Simulation summary

Formula	Space group	Theory	Result
Co3B (tricobalt boride)	Pnma	r²SCAN	interband imaginary permittivity ε″ at 3 eV 14; interband imaginary permittivity ε″ at 5 eV 8.2
CaHfBi	P4/nmm	r2SCAN+rVV10	interband imaginary permittivity ε″ at 3 eV 15; interband imaginary permittivity ε″ at 5 eV 7.8
LaZr2Pt2	I4/mmm	r²SCAN	interband imaginary permittivity ε″ at 3 eV 9.1; interband imaginary permittivity ε″ at 5 eV 12
Cr3AlC2	P63/mmc	r²SCAN	interband imaginary permittivity ε″ at 0.5 eV 73; interband imaginary permittivity ε″ at 0.75 eV 42; interband imaginary permittivity ε″ at 1 eV 27; interband imaginary permittivity ε″ at 1.25 eV 29; interband imaginary permittivity ε″ at 1.5 eV 23; interband imaginary permittivity ε″ at 2 eV 16
TaNb12Ir3	Pmmm	r²SCAN	interband imaginary permittivity ε″ at 3 eV 20; interband imaginary permittivity ε″ at 5 eV 13
Pt2CrAl	P4/mmm	r²SCAN	interband imaginary permittivity ε″ at 0.5 eV 54; interband imaginary permittivity ε″ at 0.75 eV 47; interband imaginary permittivity ε″ at 1 eV 42; interband imaginary permittivity ε″ at 1.25 eV 49; interband imaginary permittivity ε″ at 1.5 eV 35; interband imaginary permittivity ε″ at 2 eV 29
MnPd4Au3	I4/mmm	r²SCAN	interband imaginary permittivity ε″ at 0.5 eV 46; interband imaginary permittivity ε″ at 0.75 eV 44; interband imaginary permittivity ε″ at 1 eV 32; interband imaginary permittivity ε″ at 1.25 eV 27; interband imaginary permittivity ε″ at 1.5 eV 24; interband imaginary permittivity ε″ at 2 eV 19
Sc4AuAl12	Im-3m	r²SCAN	interband imaginary permittivity ε″ at 0.5 eV 87; interband imaginary permittivity ε″ at 0.75 eV 45; interband imaginary permittivity ε″ at 1 eV 39; interband imaginary permittivity ε″ at 1.25 eV 37; interband imaginary permittivity ε″ at 1.5 eV 35; interband imaginary permittivity ε″ at 2 eV 33
Pd5Cu2In	I4/mmm	r²SCAN	interband imaginary permittivity ε″ at 0.5 eV 103; interband imaginary permittivity ε″ at 0.75 eV 65; interband imaginary permittivity ε″ at 1 eV 46; interband imaginary permittivity ε″ at 1.25 eV 29; interband imaginary permittivity ε″ at 1.5 eV 25; interband imaginary permittivity ε″ at 2 eV 17
AcHI	R-3m	r2SCAN+rVV10	interband imaginary permittivity ε″ at 3 eV 1.4; interband imaginary permittivity ε″ at 5 eV 5.6
Zr3Au2Al4	C2/m	r²SCAN	interband imaginary permittivity ε″ at 0.5 eV 41; interband imaginary permittivity ε″ at 0.75 eV 35; interband imaginary permittivity ε″ at 1 eV 30; interband imaginary permittivity ε″ at 1.25 eV 25; interband imaginary permittivity ε″ at 1.5 eV 23; interband imaginary permittivity ε″ at 2 eV 19
SrCa2YPt	P4/mmm	r²SCAN	interband imaginary permittivity ε″ at 0.5 eV 51; interband imaginary permittivity ε″ at 0.75 eV 35; interband imaginary permittivity ε″ at 1 eV 30; interband imaginary permittivity ε″ at 1.25 eV 23; interband imaginary permittivity ε″ at 1.5 eV 16; interband imaginary permittivity ε″ at 2 eV 13